First-principles data

Task: estimate the r²SCAN+U result for NiGeF₄ [#31].
Answer: density 3.78 g/cm³

Task: estimate the DFT-r2SCAN result for the Mössbauer hyperfine parameters of 121Sb in SmNi₂Sb₂ [#129].
Answer: mean isomer shift against InSb 1.36 mm/s